First-principles data

Sr2Y in I4/mmm, No. 139 by DFT-PBEsol => mean Fermi velocity 1.616 10⁵ m/s, resistivity times mean free path, ρλ (mean over directions) 18.01 10⁻¹⁶ Ω m², resistivity times mean free path, ρλ (in the basal plane) 14.72 10⁻¹⁶ Ω m², resistivity times mean free path, ρλ (along c) 32.54 10⁻¹⁶ Ω m²